Simulation summary

Calculations on a complex of a carbon dopant on a sulfur site and a titanium dopant on a molybdenum site (C$_\text{S}$–Ti$_\text{Mo}$) in molybdenite (MoS$_2$) (P6$_3$/mmc) (2H polytype, at the measured lattice, charge 0, atom: S with 1 C at 2.01 Å, 2 Mo at 2.42 Å and 1 Ti at 2.43 Å, 2.0 Å from the defect) with r2SCAN yield a ground-state partial charge on sulfur from Bader analysis of -0.45 e and a change in S Bader charge relative to the perfect crystal of 0.18 e. With r2SCAN, we obtain for brittle cleavage along a (111) sheet of S solutes occupying Cu lattice sites in Cu (Fm$\bar{3}$m) (S on the relaxed fracture surface, cleaved across a 2.06 Å interplanar gap, 18.09 S atoms/nm² in the plane (1 per primitive planar cell), neutral supercell) a S Bader charge of -0.15 e, a shortest sulfur-copper distance of 2.3 Å and a height h_S above the highest host surface atom of 2.30 Å.